Computed values

Compound, Symmetry, Case, Theory, Shear elastic modulus [GPa], Young's modulus [GPa]
Al3FeMnSi, #136, no spin, r2SCAN, 136, 324
SnGeP4, Pbam, -, r2SCAN, 15, 36
Cd5F5H6O7Tl, #6, -, r²SCAN+rVV10, 27, 75
Bi4Li2Se7, #166, -, r²SCAN+D4, 11, 29
tetragonal AsFeMn, -, -, r2SCAN, 52, 132
AlH6NaRu, #216, -, r2SCAN, 60, 144
GeHf2Ni9, #160, -, r2SCAN, 92, 239
La2NaO11Ta3, #201, -, r2SCAN, 41, 109
Mg6O8Re, #225, -, r2SCAN, 101, 245
CdIn4C4H10F12, #160, -, r2SCAN, 21, 57
Fe2RhRu3Sn2, #122, -, r2SCAN, 100, 260
Mn3MoO6, #148, -, r2SCAN, 50, 134
BaCo8FeSi4, #140, -, r2SCAN, 66, 173
spinel CuRh2Se4, -, -, r2SCAN, 24, 67
GeLiTe2, #166, -, r²SCAN+rVV10, 26, 64
CrGa6Ti11, #189, -, r2SCAN, 52, 135
FeNb2, #139, -, r2SCAN, 54, 147
calcium ferrite-type NaO4V2, -, -, r2SCAN, 87, 223
K3SbSe4, #161, -, r²SCAN+rVV10, 6, 16
AlCu15Fe3NO38Sc16Ti, #8, -, r²SCAN+U, 49, 134
Mn2AlC, P63/mmc, -, r2SCAN, 111, 271
ZnNi4O8, R-3m, -, r²SCAN+U, 65, 166
ordered Ta0.5Nb0.5C, #166, -, r2SCAN, 224, 547
As2Cr2Mg, #137, -, r²SCAN+rVV10, 9, 25